Calculated properties

Compound, Symmetry, System, Method, Remark, Result
grossite (Al4CaO7), -, "Si-on-Al substitution (Si_{Al}), site 8f at 0.16 0.09 0.8", r²SCAN with HSE06 band edges, further charges may be stable, transition level ε(+/-) measured from the VBM 5.66 eV; transition level ε(+/-) measured down from the CBM 0.17 eV
ScUS4, C2/m, -, r²SCAN+rVV10, -, net magnetic moment μ 0.00 μB/atom
Y5Ge3O(0001) surface, "P63/mcm, #193", "outermost layer half a plane of Y2O, subsurface Y3Ge3", r2SCAN meta-GGA, -, vacuum work function 2.62 eV
GeO2, "P42/mnm, #136", "vacancy-assisted diffusion of substitutional Sc on Ge sites, rutile, q=-5", HSE06 hybrid DFT, "The guest and the vacancy have formal charges of one sign, so they may repel, and be kept together only by the definition", [0 0 1] migration barrier 2.82 eV; maximum E_saddle among steps that move the dopant 2.85 eV
In2O3, -, "migration of the Mn interstitial, bixbyite, q=+2, unpaired electrons: 5", RPA+ on r²SCAN's orbitals, this method missed its lab check, energy barrier for migration in three dimensions 0.91 eV
CaGe2O5, Pbam, "O vacancy, site 4f at 0 0.5 0.29", r²SCAN with HSE06 band edges, further charges may be stable, no-phonon line energy for hole trapping by the defect in charge state 0 3.33 eV; relaxation energy for hole capture in charge state 0 1.47 eV; average vibrational quantum for hole capture by a center of charge 0 55 meV; lower bound to the Huang-Rhys S factor for hole capture at a centre in charge state 0 26.5; classical activation energy for non-radiative capture of a hole by the defect with charge 0 0.59 eV; vertical emission energy for radiative hole capture by the 0 state 1.86 eV
BeCd3Se4, "P-43m, #215", -, r²SCAN+rVV10 with HSE06 band edges, -, p-type Fermi-level pinning energy relative to the valence band maximum -0.16 eV; n-type doping limit below the CBM -0.29 eV
Ti2Pd3, Cmcm, "(110) surface, ending in Pd over Ti", r2SCAN meta-GGA, -, change in distance of the outermost Pd atoms from the slab midplane on relaxation -0.28 Å
SrSi6N8, Imm2, "P on N's site, site 4c at 0.21 0 0.56, in the growth that favours it most", r²SCAN with HSE06 band edges, -, formation energy with the Fermi level at midgap 1.79 eV
AlN, -, Ti-on-Al substitution neighboring a C-on-N substitution (Ti_{Al}–C_{N}), HSE06 hybrid DFT, -, M_tot (q = +1) 1 μ_B; M_tot (q = 0) 0 μ_B; M_tot (q = -1) 1 μ_B
orthorhombic TiLa2O5, -, "H interstitial (H_{i}), in the growth that favours it most", r²SCAN with HSE06 band edges, -, charge-state +1 formation energy (EF at the VB maximum) -1.99 eV; charge-state -1 formation energy (EF at the VB maximum) 4.64 eV
MgCa3O4, "Cmmm, #65", "missing Ca atom (V_{Ca}), site 2a at 0 0 0", r²SCAN with HSE06 band edges, further charges may be stable, unpaired electron count at charge +2 0.00; unpaired electron count at charge -1 1; unpaired electron count at charge -2 0.00